Calculated properties

Hf(10-11) (P6_3/mmc) on BeTe(110) (F-43m) by r²SCAN+rVV10 with HSE06 band edges (remark: this method failed a lab check: a barrier's change between two metals on one substrate) → electron barrier 0.978 eV, hole barrier 1.41 eV
TiW(110) (Fd-3m) [bcc (110)] grown on Cu2GeSe3(010) (Cc), lattice match 2 by r²SCAN+rVV10 → shortest distance across 2.49 Å, interface dipole -0.0965 eV